According to r²SCAN, Rh3Si4 in Pnma has a ρ × λ (worst axis) of 106 ×10⁻¹⁶ Ω m². At the r²SCAN level, Lu2CH2 in P-3m1 shows a ρ × λ (worst axis) of 79.7 ×10⁻¹⁶ Ω m². At the r²SCAN level, Zr6PdAl2 in P-62m shows a ρ × λ (worst axis) of 22.9 ×10⁻¹⁶ Ω m². According to r²SCAN, ScB9N in R-3m has a ρ × λ (worst axis) of 55.7 ×10⁻¹⁶ Ω m². At the r²SCAN level, SrPdZnSi2 in I-4m2 shows a ρ × λ (worst axis) of 16.1 ×10⁻¹⁶ Ω m². According to r²SCAN, FePd2Au2 in I4/mmm has a ρ × λ (worst axis) of 13.5 ×10⁻¹⁶ Ω m². According to r2SCAN+rVV10, TlAuSe in Imma has a ρ × λ (worst axis) of 705 ×10⁻¹⁶ Ω m². At the r²SCAN level, La2ScGe2 in Immm shows a ρ × λ (worst axis) of 83.2 ×10⁻¹⁶ Ω m². According to r²SCAN, La2Ni3InSi4 in P-4m2 has a ρ × λ (worst axis) of 51.0 ×10⁻¹⁶ Ω m². At the r²SCAN level, ordered Hf0.5Ti0.5Si in P21/m shows a ρ × λ (worst axis) of 34.7 ×10⁻¹⁶ Ω m². According to r²SCAN, YCoSi in Pnma has a ρ × λ (worst axis) of 32.3 ×10⁻¹⁶ Ω m². According to r²SCAN, Ba2CuGa4Ge3 in P-4m2 has a ρ × λ (worst axis) of 97.2 ×10⁻¹⁶ Ω m².